{"compound": "Cu2HfTe3", "space_group": "C2/m", "method": "r²SCAN+rVV10", "calculated density [g/cm^3]": 7.78, "energy above the convex hull of competing phases [meV per atom]": -24, "cohesive energy [eV atom⁻¹]": 4.29}
{"compound": "WCoB (tungsten cobalt boride)", "space_group": "Pnma", "system": "(112) facet", "method": "r2SCAN", "remark": "on (112), O next to W, H to Co and W", "energy barrier for H2O dissociation from the molecularly adsorbed state (r²SCAN) [eV]": 0.57, "transition-state (TS) energy for H2O splitting at the r2SCAN level [eV]": -0.421}
{"compound": "GeSiO4", "space_group": "Cmmm", "method": "HSE06", "theoretical min. direct gap [eV]": 5.29, "theoretical Eg (with SOC) [eV]": 5.29}
{"compound": "Hf2Co2Zn intermetallic", "space_group": "Immm", "method": "r2SCAN", "remark": "the magnetic order is undecided", "net spin moment [μ_B/atom]": 0.00}
{"compound": "AlZr3N2 (aluminum zirconium nitride)", "space_group": "P63/mmc", "system": "(10-12) facet", "method": "r²SCAN+rVV10", "WF [eV]": 3.34}
{"compound": "AgIn31S32", "space_group": "Cm", "method": "r2SCAN", "formation energy from the elements [eV atom⁻¹]": -0.66}
{"compound": "Th3Ge2 (thorium germanide)", "space_group": "P4/mbm", "system": "(100) facet", "method": "r2SCAN", "surface energy [J/m^2]": 1.34}
{"compound": "HfTiN2 (hafnium titanium nitride)", "space_group": "P4/mmm", "method": "r2SCAN", "incompressibility [GPa]": 283}
{"compound": "Ni2Te", "space_group": "P4/nmm", "method": "r²SCAN+rVV10", "formation energy from the elements [eV atom⁻¹]": -0.05}
{"compound": "Ga2TeS5", "space_group": "P1", "method": "r²SCAN+rVV10", "calculated density [g/cm^3]": 3.48, "energy above the convex hull of competing phases [meV per atom]": 73, "cohesive energy [eV atom⁻¹]": 3.43}
{"compound": "BiNi7S16", "space_group": "R-3", "method": "r2SCAN", "elastic shear modulus [GPa]": 50, "modulus of elasticity in tension [GPa]": 125}
{"compound": "InGa12Al3N16", "space_group": "I-43m", "method": "r2SCAN", "net spin moment [μ_B/atom]": 0.00}